First-principles data

r2SCAN gives the (110) face of Sc2NiAl (P4/mmm) (film 9.1 angstroms in thickness) a mean nearest-neighbour (NN) spacing of 2.665 Å, a slab thickness d between the centres of the outermost atoms of 6.971 Å and a smallest interatomic separation of 2.515 Å.
PBEsol gives FePd3Au (C2/c) a magnetization M of 0.8 μB/atom.
TM predicts that Ir substituting for As in Cu3AsS4 (I-42m) (1 in 4) (remark: doubtful: it includes the strain energy of another functional's geometry) has a substitution energy E_sub of 0.5 eV.
r2SCAN+rVV10 predicts that TiNb5Mo4Co2 (I4mm) has a density of electronic states g(E) within roughly 0.4 eV on either side of the Fermi level of 0.822 states/eV per atom and a mixing enthalpy with respect to P4/mmm Ti3Mo2Co and P4/mmm Nb3Mo2Co of -13.92 meV per atom.
HSE06 gives the (11-20) face of InSn2Te3 (P-3m1) (film 4.4 angstroms in thickness) (remark: doubtful: it includes the strain energy of another functional's geometry) a surface energy γ of 0.2 J/m².
r2SCAN gives Mg2ZnNiO4 (Cmmm) (remark: not the ground state) a bulk modulus K of 185 GPa.
r2SCAN gives Sn substituting for Nb in NbAsO5 (P4/n) (1 in 4) a net spin magnetization integrated over the cell of 1 μ_B and a largest atomic spin magnetic moment of 0.765 μ_B.
r2SCAN gives the point defect Cu_{Zn} (site 2 of 2) in Zn2SnGeP4 (I-4) (25% Cu-doped) a lattice constant a of 5.511 Å, a lattice parameter c of 10.98 Å, a ⟨d_NN⟩ (dopant site, 4-fold coordination) of 2.288 Å and a volume change per atom of -1.831 %.
LDA gives the (100) surface of Au3Ge2 (P-1) (9.8 Å film) a computed energy band gap of 0.0 eV.
MACE-MPA-0 (machine-learned potential) gives Lu3InS6 (R-3) an average volume per atom of 24 Å^3/atom.
HSE06 predicts that a neutral Au vacancy (14-fold site) in CaPd4Au8 (C2/m) (26-atom cell, from the pure elements) (remark: doubtful: it includes the strain energy of another functional's geometry) has a ΔE_f of 0.8 eV.
r2SCAN gives the point defect Zn_{Pd} in LaPdP (P63/mmc) (1 of 8 replaced) (remark: doubtful) a density of electronic states g(E) within roughly 0.4 eV on either side of the Fermi level of 0.469 states/eV per atom.
PBEsol gives U2N2Te (I4/mmm) a magnetization M of 0.8 μB/atom.
SCAN+rVV10 predicts that CsTbS2 (R-3m) has a largest atomic spin magnetic moment of 5.855 μ_B.
MS2 gives Ca3MgMo4O16 (C2) (remark: doubtful: it includes the strain energy of another functional's geometry) a formation energy per atom of -2.5 eV per atom.
r2SCAN predicts that the (11-20) face of PtPdNi2 (R3m) (film 8.0 angstroms in thickness) has a spin polarization near the Fermi level of -65.16 % and a largest atomic spin magnetic moment of 1.191 μ_B.
r2SCAN predicts that the point defect Si_{Ge} in Y5Ge3C (P63/mcm) (1 of 12 replaced) has a substitution energy E_sub of 0.4 eV.
PBEsol gives MgInVCl6 (P312) (remark: doubtful: the result may have an error that comes from the set-up or the analysis) a largest atomic spin magnetic moment of 1.814 μ_B.
PBEsol predicts that LaYbSe2S (Cmc21) has a hole effective mass (harmonic mean over directions) of 0.502 m0, a G_Hill of 27.07 GPa, a Hill-averaged Young's modulus of 71.93 GPa, a highest zone-center phonon frequency of the computed cell of 265.3 cm^-1, a mixing enthalpy with respect to Cmcm LaYbS3 and Cmcm LaYbSe3 of 23.83 meV per atom and a ν (Hill average) of 0.329.
r2SCAN+rVV10 gives the (101) face of Ba4CaZn (P4/mmm) (film 8.0 angstroms in thickness) (remark: doubtful: it includes the strain energy of another functional's geometry) a surface energy γ of 0.5 J/m².
PBEsol gives Pb6Te3SeBr4 (P1) a formation energy per atom of -0.6 eV per atom.
HSE06 gives the (100) face of BaI4 (P-1) (film 17.2 angstroms in thickness) an E_vac − E_CBM of 4.2 eV.
r2SCAN+SOC predicts that the (100) face of Zr5GaSn2 (I4/mcm) (film 11.1 angstroms in thickness) has a density of electronic states g(E) within roughly 0.2 eV on either side of the Fermi level of 1.015 states/eV per atom.
PBEsol gives MgLa12In3 (P4/mmm) a density of electronic states g(E) within roughly 0.4 eV on either side of the Fermi level of 1.268 states/eV per atom, a G_Hill of 21.23 GPa, a Hill-averaged Young's modulus of 54.21 GPa, a C11 of 60.77 GPa, a C12 of 30.74 GPa and a C13 of 30.00 GPa.